| Crystal | Symmetry | Theory | Calculated band gap [eV] | experimental value |
|---|---|---|---|---|
| AcIr2P2 | P4/nmm | r²SCAN | 0.00 | - |
| T-TaYO4 | I4_1/a, #88 | HSE06 | 6.12 | TaYO4 (phase not stated): optical gap 5.1 eV (undoped, absorption and luminescence spectra) |
| orthorhombic ZnSiN2 | Pna2_1, #33 | evGW0 | 5.47 | - |
| BOF | Pbca, #61 | HSE06 | 11.33 | - |